DFT results

amorphous indium gallium zinc oxide with an atomic ratio of In:Ga:Zn = 2:3:1, O atom (bonded to 2 In and 1 Ga at 1.93 to 2.12 Å), melt-quench model no. 6, without defects by LAK on r2SCAN geometries (remark: such values missed their lab check; a learned potential made the glass) -> ¹⁷O quadrupolar coupling constant C_Q 3.04 MHz
a-InGaO (In:Ga = 2:1), O atom (bonded to 2 In and 1 Ga at 1.91 to 2.12 Å), melt-quench model no. 5, without defects by LAK on r2SCAN geometries (remark: such values missed their lab check; a learned potential made the glass) -> ¹⁷O quadrupolar coupling constant C_Q 2.71 MHz